Simulation summary

Q: What does DFT (PBE) give for a two-dimensional (2D) nanosheet of InSb3SeS2Te3?
A: The mean nearest-neighbour distance is 2.778 Å, the distance between the outermost atomic planes is 7.258 Å, the lattice parameter a is 4.157 Å, the lattice parameter b is 7.163 Å, the mean bond length at the Se site for 3-fold coordination is 2.962 Å and the mean bond length at the S site for 3-fold coordination is 2.681 Å.

Task: estimate the DFT (PBEsol) result for a (1 0 0)-oriented surface of Cu2GeTe3 (copper germanium telluride) [Imm2] (d_slab = 4.3 Å).
Answer: mean nearest-neighbour distance 2.495 Å, distance between the top and bottom atomic planes of the slab 2.771 Å and separation of the closest pair of atoms 2.482 Å

Q: What does PBE+D3(BJ) give for a sheet of Sb2S3 [C2/m] (1 layer)?
A: The mean nearest-neighbour distance is 2.499 Å, the distance between the outermost atomic planes is 6.676 Å, the lattice parameter a is 3.780 Å and the lattice parameter b is 13.90 Å.

Task: estimate the DFT (PBE) result for the (11-20) surface of CoNiSi2As2 [R3m] (6.1 Å film).
Answer: mean nearest-neighbour distance 2.348 Å, distance between the top and bottom atomic planes of the slab 4.184 Å and separation of the closest pair of atoms 2.286 Å

Q: What does rev-vdW-DF2 give for a two-dimensional (2D) nanosheet of GeSb2Te4 (GST124) [R3m] (1-layer)?
A: The mean nearest-neighbour distance is 2.981 Å, the distance between the outermost atomic planes is 11.14 Å and the lattice parameter a is 4.236 Å.

Task: estimate the DFT (PBE) result for a (0 0 1)-oriented bcc iron surface [Im-3m] (d_slab = 8.5 Å).
Answer: mean nearest-neighbour distance 2.456 Å, distance between the top and bottom atomic planes of the slab 7.186 Å and separation of the closest pair of atoms 2.446 Å

Task: estimate the DFT (PBE) result for a film, in (10-10) orientation, of MgIn5 (t_film ≈ 10 Å, surface ∥ parent {11-20}_hex, Al replacing the outermost In).
Answer: mean nearest-neighbour distance 2.830 Å, distance between the outermost atomic planes 6.944 Å and separation between a replacement atom and the closest atom in the rest of the thin film 2.782 Å

Task: estimate the DFT (PBE) result for a two-dimensional (2D) nanosheet of HfZrSeSO4.
Answer: mean nearest-neighbour distance 2.014 Å, distance between the outermost atomic planes 5.699 Å, lattice parameter a 3.371 Å, lattice parameter b 4.093 Å, mean nearest-neighbour distance of S 1.756 Å and mean nearest-neighbour distance of O 2.014 Å